Calculated properties

Formula  Space group  System  Theory  Remark  Result
In<sub>7</sub>P<sub>3</sub>As<sub>3</sub>Sb  Imm2, orthorhombic  neutral V<sub>In</sub> center (site 5 of 7), 28-atom cell, from the pure elements  DFT-PBEsol  -  ΔE<sub>f</sub> 3.8 eV
SrTa<sub>2</sub>O<sub>6</sub>  P-31m, trigonal  -  DFT-HSE06  -  E<sub>f</sub> -3.1 eV atom⁻¹
Tl<sub>2</sub>Cu<sub>2</sub>HfSe<sub>4</sub>  C2/m, monoclinic  neutral V<sub>Tl</sub> center, 27-atom cell, from the pure elements  r2SCAN+rVV10  doubtful: it includes the strain energy of another functional's geometry  ΔE<sub>f</sub> 0.8 eV
CuSbTe  Pnma, orthorhombic  Fe<sub>Cu</sub> center, 1 in 8  BEEF-vdW  -  substitution energy E<sub>sub</sub> 0.8 eV
NiAgBi<sub>2</sub>  P-3m1, trigonal  -  OFR2  -  DOS within ~0.2 eV of E<sub>F</sub> 0.398 states/eV per atom; mean carrier speed at the Fermi energy 6.894 10⁵ m/s
SrRuSb<sub>2</sub>  P4/nmm, tetragonal  -  DFT-PBEsol  -  volume 26 A^3/atom
MgTiCu4In2  P4/mmm  -  DFT-r2SCAN  -  DOS within ~0.4 eV of E<sub>F</sub> 0.336 states/eV per atom
Ca<sub>2</sub>Pt<sub>3</sub>PdSi<sub>4</sub>  C222, orthorhombic  neutral Pt<sub>i</sub> center, 30-atom cell, from the pure elements  SCAN+rVV10  doubtful: it includes the strain energy of another functional's geometry  ΔE<sub>f</sub> 0.8 eV